Ta<sub>5</sub>Ni<sub>8</sub> (R-3m, No. 166) was studied in vdW-DF3-opt2, where its electronic density of states near the Fermi level (within about 0.4 eV) equals 0.774 states/eV per atom.

Within HSE06+D3(BJ), Ta substituting for Nb (site 1 of 2) in NbWS4 (Cm) (1 in 6) is found to have an energy of substitution of -0.05 eV.

Ge<sub>Si</sub> in ordered ZrSiTe<sub>0.5</sub>Se<sub>0.5</sub> (P4mm, No. 99) (1 out of 8) was studied in HSE06, where its electronic density of states near the Fermi level (within about 0.4 eV) equals 0.128 states/eV per atom.

Within LDA, CoAlF6 (R-3) is found to have an electronic density of states near the Fermi level (within about 0.2 eV) of 0.873 states/eV per atom, a spin polarisation of the electronic states near the Fermi level of -100 % and a largest on-site spin moment of 3.073 μ_B.